Formula, Space group, Functional, Result
Na2CdGeF8, Cmmm, r2SCAN + SOC, valence-band spin splitting 0.00 meV; valence-band spin-splitting coefficient α 0.00 eV Å; conduction-band spin splitting 0.00 meV; k-linear conduction-band spin-splitting coefficient 0.00 eV Å
monoclinic CsTlBeBr₄, P2₁/m, r2SCAN + SOC, valence-band spin splitting 0.00 meV; valence-band spin-splitting coefficient α 0.00 eV Å; conduction-band spin splitting 0.00 meV; k-linear conduction-band spin-splitting coefficient 0.00 eV Å
orthorhombic In₂PaVO₈, Cmmm, r2SCAN + SOC, valence-band spin splitting 0.00 meV; valence-band spin-splitting coefficient α 0.00 eV Å; conduction-band spin splitting 0.00 meV; k-linear conduction-band spin-splitting coefficient 0.00 eV Å
monoclinic Ba₂TeSe₅, Cm, r2SCAN + SOC, valence-band spin splitting 66 meV; valence-band spin-splitting coefficient α 1.3 eV Å; conduction-band spin splitting 56 meV; k-linear conduction-band spin-splitting coefficient 1.3 eV Å
trigonal RbYCdCl₆, P3̄1c, r2SCAN + SOC, valence-band spin splitting 0.00 meV; valence-band spin-splitting coefficient α 0.00 eV Å; conduction-band spin splitting 0.00 meV; k-linear conduction-band spin-splitting coefficient 0.00 eV Å
monoclinic SnGe₂As₃, C2/m, r2SCAN + SOC, valence-band spin splitting 0.00 meV; valence-band spin-splitting coefficient α 0.00 eV Å; conduction-band spin splitting 0.00 meV; k-linear conduction-band spin-splitting coefficient 0.00 eV Å
monoclinic KLiPbO₃, P2₁/m, r2SCAN + SOC, valence-band spin splitting 0.00 meV; valence-band spin-splitting coefficient α 0.00 eV Å; conduction-band spin splitting 0.00 meV; k-linear conduction-band spin-splitting coefficient 0.00 eV Å
triclinic C₁₅H₁₃MnN₂O₄, P1̄, r2SCAN + SOC, valence-band spin splitting 0.00 meV; valence-band spin-splitting coefficient α 0.00 eV Å; conduction-band spin splitting 0.00 meV; k-linear conduction-band spin-splitting coefficient 0.00 eV Å
orthorhombic dimagnesium tricarbide, Pnnm, r2SCAN + SOC, valence-band spin splitting 0.00 meV; valence-band spin-splitting coefficient α 0.00 eV Å; conduction-band spin splitting 0.00 meV; k-linear conduction-band spin-splitting coefficient 0.00 eV Å
monoclinic MgCd₂TeO₆, P2₁/c, r2SCAN + SOC, valence-band spin splitting 0.00 meV; valence-band spin-splitting coefficient α 0.00 eV Å; conduction-band spin splitting 0.00 meV; k-linear conduction-band spin-splitting coefficient 0.00 eV Å
La2HfO5, Pnma, r2SCAN + SOC, valence-band spin splitting 0.00 meV; valence-band spin-splitting coefficient α 0.00 eV Å; conduction-band spin splitting 0.00 meV; k-linear conduction-band spin-splitting coefficient 0.00 eV Å
Rb2TiMoN4, I-4, r2SCAN + SOC, valence-band spin splitting 0.00 meV; conduction-band spin splitting 0.00 meV
monoclinic Ca₅Si₂O₈(CO₃), P2₁/c, r2SCAN + SOC, valence-band spin splitting 0.00 meV; valence-band spin-splitting coefficient α 0.00 eV Å; conduction-band spin splitting 0.00 meV; k-linear conduction-band spin-splitting coefficient 0.00 eV Å
C24H35I2NO5, P1, r2SCAN + SOC, valence-band spin splitting 19 meV; valence-band spin-splitting coefficient α 0.13 eV Å; conduction-band spin splitting 6 meV; k-linear conduction-band spin-splitting coefficient 0.08 eV Å
monoclinic SrCaCdO₂Cl₂, Cm, r2SCAN + SOC, valence-band spin splitting 2 meV; conduction-band spin splitting 0.00 meV
rhombohedral Al₂P₂Se₆, R3, r2SCAN + SOC, valence-band spin splitting 52 meV; conduction-band spin splitting 0.00 meV; k-linear conduction-band spin-splitting coefficient 0.18 eV Å
orthorhombic Ba₄YSbO₈, Cmmm, r2SCAN + SOC, valence-band spin splitting 0.00 meV; valence-band spin-splitting coefficient α 0.00 eV Å; conduction-band spin splitting 0.00 meV; k-linear conduction-band spin-splitting coefficient 0.00 eV Å
rhombohedral hafnium(IV) sulfide, R3̄m, r2SCAN + SOC, valence-band spin splitting 0.00 meV; valence-band spin-splitting coefficient α 0.00 eV Å; conduction-band spin splitting 0.00 meV; k-linear conduction-band spin-splitting coefficient 0.00 eV Å
monoclinic C₆H₈O₅, P2/c, r2SCAN + SOC, valence-band spin splitting 0.00 meV; valence-band spin-splitting coefficient α 0.00 eV Å; conduction-band spin splitting 0.00 meV; k-linear conduction-band spin-splitting coefficient 0.00 eV Å
C21H16N2, P-1, r2SCAN + SOC, valence-band spin splitting 0.00 meV; valence-band spin-splitting coefficient α 0.00 eV Å; conduction-band spin splitting 0.00 meV; k-linear conduction-band spin-splitting coefficient 0.00 eV Å
triclinic C₁₂H₁₀Br₃N₂Sb, P1̄, r2SCAN + SOC, valence-band spin splitting 0.00 meV; valence-band spin-splitting coefficient α 0.00 eV Å; conduction-band spin splitting 0.00 meV; k-linear conduction-band spin-splitting coefficient 0.00 eV Å
triclinic C₁₄H₁₇F₂NO₄, P1̄, r2SCAN + SOC, valence-band spin splitting 0.00 meV; valence-band spin-splitting coefficient α 0.00 eV Å; conduction-band spin splitting 0.00 meV; k-linear conduction-band spin-splitting coefficient 0.00 eV Å
monoclinic CsVO(SO₄)₂, P2₁/c, r2SCAN + SOC, valence-band spin splitting 0.00 meV; valence-band spin-splitting coefficient α 0.00 eV Å; conduction-band spin splitting 0.00 meV; k-linear conduction-band spin-splitting coefficient 0.00 eV Å
monoclinic Bi₂CuSbO₆, P2₁/c, r2SCAN + SOC, valence-band spin splitting 0.00 meV; valence-band spin-splitting coefficient α 0.00 eV Å; conduction-band spin splitting 0.00 meV; k-linear conduction-band spin-splitting coefficient 0.00 eV Å